Simulation summary

Hg2TeO5 (Pna21), wavelength: 248, thickness: 2000, diameter: 50, bias: 3, gap: HSE06, bands: semilocal, electron mobility: 100, permittivity: 15 / a photodiode's simulation (drift-diffusion from r2SCAN+rVV10 and HSE06, with an input set by hand) (remark: with an input set by hand) / quantum efficiency at a wavelength of 248 nm: 100 %
Na4SiO4 (P-1) / a photodiode's simulation (drift-diffusion, with HSE06's gap and AMSET on r2SCAN's bands) / quantum efficiency at a wavelength of 248 nm: 0.00 %
K₂ZnO₂ (Ibam, #72) / a photodiode's simulation (drift-diffusion, with HSE06's gap and AMSET on r2SCAN's bands) / quantum efficiency at a wavelength of 248 nm: 100 %